Pca2_1 ZrO2 (011) slab in vacuum (8 cation layers), bulk P along [001], 2 surface oxygen per face per 38 Å² cell replaced, each by 2 fluorine atoms; r2SCAN+rVV10 (remark: not checked against measurements; it may have no barrier to the lower form; only metastable); ECN of cation layer 7 from the P+ surface: 6.5; ECN of cation layer 8 from the P+ surface: 5.6
a free-standing (011) film of 8 cation layers cut from monoclinic (P21/c) Hf0.5Zr0.5O2, Hf and Zr in alternate planes, with 1 × (O replaced by 2 F) on each face per 38 Å² cell; r2SCAN+rVV10 (remark: not checked against measurements); effective CN in cation plane 7, counted from the surface of higher vacuum energy: 6.7; effective CN in cation plane 8, counted from the surface of higher vacuum energy: 5.8